Crystal, Symmetry, Theory, Result
Ca2AgZn2P3, P6_3/mmc, r2SCAN, field gradient Vzz (Ca) -0.08 ×10²¹ V/m²; field gradient's asymmetry (Ca) 0.00; quadrupole coupling size (Ca) 0.076 MHz; highest NQR line (Ca) 0.016 MHz; field gradient Vzz (Ag) 25.3 ×10²¹ V/m²; field gradient's asymmetry (Ag) 0.00
Ce3Co11B4, P6/mmm, r2SCAN, field gradient Vzz (B) -0.16 ×10²¹ V/m²; field gradient's asymmetry (B) 0.00; quadrupole coupling size (B) 0.154 MHz; highest NQR line (B) 0.077 MHz
Bi2CuMnO6, C2/m, r²SCAN+U, field gradient Vzz (Bi) 17.1 ×10²¹ V/m²; field gradient's asymmetry (Bi) 0.44; quadrupole coupling size (Bi) 174 MHz; highest NQR line (Bi) 28.5 MHz; field gradient Vzz (Cu) -8.79 ×10²¹ V/m²; field gradient's asymmetry (Cu) 0.07
PdAu3In2, C2/m, r2SCAN, field gradient Vzz (Pd) -5.60 ×10²¹ V/m²; field gradient's asymmetry (Pd) 0.45; quadrupole coupling size (Pd) 89.4 MHz; highest NQR line (Pd) 25.9 MHz